{"compound": "Ge2K2O3", "space_group": "R-3m", "method": "HSE06 hybrid DFT", "mean atomic volume [A^3/atom]": 18.8}
{"compound": "MgIn2", "space_group": "P4/mmm", "method": "r2SCAN meta-GGA", "mean atomic volume [A^3/atom]": 23.7}
{"compound": "Bi2LaY", "space_group": "R-3m", "method": "r²SCAN+rVV10", "mean atomic volume [A^3/atom]": 33.7}
{"compound": "CsNa2NbSe4", "space_group": "I-42m", "method": "r²SCAN+rVV10", "mean atomic volume [A^3/atom]": 32.4}